At the r2SCAN meta-GGA level, tetragonal Pt2RhV (P4/mmm) shows a plasma frequency ω_p of 5.18 eV, a root-mean-square Fermi velocity of 3.89 ×10⁵ m/s, a ρ_0 × λ of 7.87 ×10⁻¹⁶ Ω m², a lowest free-carrier plasma energy of 4.94 eV, a maximum plasma energy ħω_p of 5.30 eV and an electrical resistivity times electron mean free path (ρ·λ) for transport along the best axis of 7.62 ×10⁻¹⁶ Ω m².
At the r2SCAN meta-GGA level, orthorhombic NiZn2Zr (Pmmn) shows an interband ε_2 at 3 eV of 11 and an interband ε_2 at 5 eV of 9.1.
According to r2SCAN meta-GGA, monoclinic O6PdSr2Ti (P2_1/c) has an absolute value of eQV_zz/h at the titanium nucleus of 1.53 MHz and a highest-frequency Ti NQR line of 0.315 MHz.
According to r2SCAN meta-GGA, monoclinic N6Y5Zr (C2/m) has an unscreened free-electron (Drude) plasma energy of 3.89 eV, a minimum unscreened plasma energy over polarizations of 3.72 eV, a lowest plasmon energy of 1.50 eV, a width of the transparency window above the plasmon of 0.83 eV, an opaque-surface solar absorptance α_sol of 60 % and a daylight transmittance of a 10 nm film of 84 %.
At the r2SCAN meta-GGA level, monoclinic Sc2Y (C2/m) shows a V/N of 27.7 Å^3/atom.
According to r2SCAN meta-GGA, Pd4Au3Bi2 (C2/m) has a PDOS(E_F) of palladium 4d orbitals per eV per atom of Pd of 0.30, a PDOS(E_F) of gold 5d orbitals per eV per atom of Au of 0.10, a PDOS(E_F) of bismuth 6s orbitals per eV per atom of Bi of 0.088 and a PDOS(E_F) of bismuth 6p orbitals per eV per atom of Bi of 0.48.
According to r2SCAN meta-GGA, monoclinic BBrMg2N2 (C2/c) has an electron effective mass along b of 0.33 m_e, an electron effective mass along a direction 6° from the reciprocal axis c* of 0.34 m_e and an effective electron mass at 6° to the a direction of 0.41 m_e.
At the r2SCAN meta-GGA level, orthorhombic NbNi2Zn (Pmmn) shows an elastic tensor component C44 of 50.8 GPa, an elastic tensor component C55 of 11.7 GPa and an elastic tensor component C66 of 78.5 GPa.